[GGA-PBE] ZrWMo2Si4 in Pmm2, silver-for-tungsten substitution (AgW), 1-in-4 replacement: N(E) within ~0.4 eV of E_F = 0.528 states/eV per atom
[DFT-LDA] TaSSe in P3m1 (remark: doubtful): N(E) within ~0.4 eV of E_F = 0.651 states/eV per atom
[GGA-PBE] Co2Ni3Si10 in C2/m, neutral silicon self-interstitial (Si(i)), periodic cell with 45 atoms: N(E) within ~0.4 eV of E_F = 0.234 states/eV per atom
[GGA-PBE] ordered Ta0.5Nb0.5N in Cm, hafnium-for-niobium substitution (HfNb) (site 1 of 2), 1-in-6 replacement (remark: doubtful): N(E) within ~0.4 eV of E_F = 0.198 states/eV per atom
[r²SCAN] Ca2Ni5Zn5 in P-3m1: N(E) within ~0.4 eV of E_F = 0.592 states/eV per atom
[GGA-PBE] LaAuSn in P6_3mc, lithium-for-gold substitution (LiAu), +1.2% equibiaxial strain parallel to (0001), Li doping level 8.33%: N(E) within ~0.4 eV of E_F = 0.226 states/eV per atom
[PBE+D3(BJ)] TaNbW2Se8 in Pmm2, neutral Nb-on-W antisite (site 1 of 2), 24-atom cell (remark: doubtful): N(E) within ~0.4 eV of E_F = 0.511 states/eV per atom
[r²SCAN] Al5Cu4Ni in C2/m: N(E) within ~0.4 eV of E_F = 0.242 states/eV per atom
[WC] Cu2Al5 in P-1, tin-for-aluminum substitution (SnAl) (next to 8 Al and 4 Cu), 1-in-25 replacement: N(E) within ~0.4 eV of E_F = 0.325 states/eV per atom
[GGA-PBE] ZrCuSi2 in P4/nmm, neutral zirconium self-interstitial (Zr(i)), periodic cell with 32 atoms: N(E) within ~0.4 eV of E_F = 0.276 states/eV per atom
[r2SCAN+rVV10] IrRh4Al5 in P4/m, neutral missing rhodium atom (VRh), periodic cell with 30 atoms (remark: doubtful): N(E) within ~0.4 eV of E_F = 0.236 states/eV per atom
[GFN1-xTB (tight binding)] CSi5 in P3m1: N(E) within ~0.4 eV of E_F = 0.086 states/eV per atom